formula  space group  system  theory  electron effective mass [m_0]
trigonal Be7CdS5Se3  No. 156  -  HSE  0.51
gamma-Ge3N4  Fd-3m  -1.6% biaxial strain in the (110) plane  mBJ  0.36